DFT results

compound & space group & system & method & remark & near-Fermi-level density of states (DOS, window half-width ≈ 0.2 eV) [states/eV per atom] \\
\hline
V-Pt-Pd compound VPt₂Pd₆ & Fmmm & (100) surface, 3.8 Å thick layer & r2SCAN meta-GGA & doubtful & 0.874 \\